1. gas-phase unimolecular decomposition of the AsH(OH) cation to As(OH) + H⁺: ωB97M-V//ωB97X-D3(BJ) (remark: not checked against measurements) dissociation energy at 0 K 8.01 eV
2. reaction Ta(CH3NCH2)(N(CH3)2)4* → Ta(N(CH3)2)4* + CH3NCH2* on Al-terminated Al3Ta(110): RPBE//rev-vdW-DF2 (remark: this method puts whole depositions too far uphill) reaction energy with each species adsorbed separately -0.16 eV
3. baddeleyite-type HfO2, hydrogen–scandium defect pair (H_{i}–Sc_{Hf}), spin magnetic moments of 1 and 0 μB in charge states +1 and 0, respectively: HSE06 hybrid DFT (remark: from an extrapolated curve; such values missed their lab check) E(q = +1, R_eq of q = 0) − E(q = +1, R_eq of q = +1) 1.01 eV, S_HR in charge state +1, from the geometry of charge state 0 33
4. Sn adatom on free-standing 1H-WSe2 monolayer with a WSe_3 vacancy cut from the upper face, one W removed with three of its Se neighbours: rev-vdW-DF2 on r²SCAN+rVV10 geometries (remark: the same calculation in r2SCAN+rVV10 missed its lab check) −ΔE_ads at the most stable site, relative to the free atom 3.09 eV, transition-state energy for penetration relative to the free atom -2.40 eV, energy at the most stable site relative to an adatom on the pristine sheet -2.11 eV, energy at the through-sheet saddle point with respect to an adatom on the defect-free sheet -1.43 eV